1. PdNi2In (P4/mmm, No. 123): PBEsol lowest optical phonon at the zone centre (negative if imaginary) 119.4 cm⁻¹
2. La2CCl2 (P-3m1, No. 164), using the Gd2CCl2 cell parameters: r²SCAN+D3(BJ) hole mass (harmonic mean over directions) 1.799 m_e